{"formula": "trimolybdenum silicide", "sg": "Pm-3n", "case": "migration of the nickel interstitial", "xc": "RPBE on r2SCAN geometries", "remark": "not checked against measurements", "Em (3D) [eV]": 0.49, "solution energy at the highest saddle point, relative to bulk Ni [eV]": 4.94}